Calculated properties

[r²SCAN ΔSCF on r²SCAN+rVV10 geometries] SiO2 (amorphous, 4.1 surface OH per nm²), Cl atom (in a molecule with no bond to the surface; bonded to Hf; accepting 2 H bonds from O) of intact adsorbed HfCp2Cl2, surface coverage 0.69 nm⁻² (remark: its lab check passed, but had no case like this; one small patch, and a learned potential made the glass; the surface is metastable, as it has a lower form): core-level Cl 2p3/2 binding energy (from the vacuum level of the adsorbate-free surface, calibrated to one measured line) = 204.51 eV
[r²SCAN ΔSCF on r²SCAN+rVV10 geometries] bare NiSi(010), in the setting Pnma, whose b is the shortest axis, Cl atom (in AlCl2; bonded to Al) of reacted AlMeCl2 (split into AlCl2 (on Ni and Si) and CH3 (on Si)), coverage 0.89 per nm² (remark: its lab check passed, but had no case like this; the thin slab distorts; the surface is metastable, as it has a lower form; other products may be lower): core-level Cl 2p3/2 binding energy (from the Fermi level, calibrated to one measured line) = 198.41 eV
[PBEsol ΔSCF on r²SCAN+rVV10 geometries] hydroxyl-covered monoclinic HfO2(-111) with OH densities of 2.3 nm⁻² (terminal) and 2.3 nm⁻² (bridging), Cl atom (bonded to Si; accepting an H bond from O) of intact adsorbed SiCl4, surface coverage 0.76 nm⁻² (remark: its lab check passed, but had no case like this; at best metastable, as a reacted form is lower): core-level Cl 2p3/2 binding energy (from the vacuum level of the adsorbate-free surface, calibrated to one measured line) = 204.22 eV
[PBEsol ΔSCF on r²SCAN+rVV10 geometries] pristine RuAl(110), Cl atom (bonded to Al and 2 Ru of the surface) of reacted TaCl5 (split into Cl4Ta (on Al and Ru) and Cl (on Al and Ru)), surface coverage 1.00 nm⁻² (remark: its lab check passed, but had no case like this; other products may be lower): core-level Cl 2p3/2 binding energy (from the Fermi level, calibrated to one measured line) = 198.99 eV
[r²SCAN ΔSCF on r²SCAN+rVV10 geometries] Cl-terminated Si(100)-(2×1) (one Cl per dimer atom), surface Cl atom (bonded to Si; 1.1 Å below the adsorbate-free surface's top heavy atom) beside intact adsorbed imidazole, surface coverage 0.85 nm⁻² (remark: a bond of the surface opens): core-level Cl 2p3/2 binding energy (from the vacuum level of the adsorbate-free surface, calibrated to one measured line) = 202.76 eV
[PBEsol ΔSCF on r²SCAN+rVV10 geometries] Al(111) (clean surface), Cl atom (in Cl2MoO; bonded to Mo) of the adsorbed product of the step MoO2Cl2 → MoOCl2* + O*, surface coverage 0.91 nm⁻² (remark: its lab check passed, but had no case like this; the product may have lower forms): core-level Cl 2p3/2 binding energy (from the Fermi level, calibrated to one measured line) = 198.15 eV
[PBEsol ΔSCF on r²SCAN+rVV10 geometries] Cu(111) (clean surface), Cl atom (bonded to Al) of intact adsorbed AlCl, surface coverage 1.14 nm⁻² (remark: its lab check passed, but had no case like this): core-level Cl 2p3/2 binding energy (from the Fermi level, calibrated to one measured line) = 199.05 eV
[PBEsol ΔSCF on r²SCAN+rVV10 geometries] clean Ge(100)-p(2×2) with buckled dimers, Cl atom (in Cl3Hf; bonded to Hf; Cl-Hf 2.30 Å) of the adsorbed product of the step HfCl4 → HfCl3* + Cl*, surface coverage 0.78 nm⁻² (remark: its lab check passed, but had no case like this; the product may have lower forms; less sure, as electrons probably drifted into a level that the hole pulls down): core-level Cl 2p3/2 binding energy (from the vacuum level of the adsorbate-free surface, calibrated to one measured line) = 204.25 eV
[r²SCAN ΔSCF on r²SCAN+rVV10 geometries] (2×2)-O/Ru(0001) (0.25 ML, hcp hollow), Cl atom (in Cl3Ti; bonded to Ti, and to Ru of the surface; one of 2 alike) of reacted TiCl4 (split into Cl3Ti (on O and Ru) and Cl (on Ru)), surface coverage 0.99 nm⁻² (remark: its lab check passed, but had no case like this; other products may be lower): core-level Cl 2p3/2 binding energy (from the Fermi level, calibrated to one measured line) = 198.23 eV
[HSE06 ΔSCF on r²SCAN+rVV10 geometries] hydroxylated α-Al2O3(0001), with 15.3 bridging OH per nm², Cl atom (in Cl5Si2; bonded to Si; accepting an H bond from O; Cl-Si 2.10 Å; one of 2 alike) of the adsorbed product of the step O-H* + Si2Cl6 → O-Si(SiCl3)Cl2* + HCl (SiCl3 = trichlorosilyl), coverage 0.73 per nm² (remark: its lab check passed, but had no case like this; the product may have lower forms): core-level Cl 2p3/2 binding energy (from the vacuum level of the adsorbate-free surface, calibrated to one measured line) = 203.30 eV
[RPBE ΔSCF on r²SCAN+rVV10 geometries] pristine CoSi2(111) terminated by a complete Si–Co–Si triple layer, Cl atom (bonded to Si and Co of the surface) of reacted SiH3Cl (split into SiH3 (on Co and Si) and Cl (on Co and Si)), surface coverage 0.91 nm⁻² (remark: its lab check passed, but had no case like this; other products may be lower): core-level Cl 2p3/2 binding energy (from the Fermi level, calibrated to one measured line) = 198.83 eV
[PBEsol ΔSCF on r²SCAN+rVV10 geometries] pristine NiAl(110), Cl atom (bonded to Al and Ni of the surface) of reacted PCl3 (split into P (on Al and Ni) and 3 × Cl (on Al and Ni)), surface coverage 1.08 nm⁻² (remark: its lab check passed, but had no case like this; other products may be lower): core-level Cl 2p3/2 binding energy (from the Fermi level, calibrated to one measured line) = 198.54 eV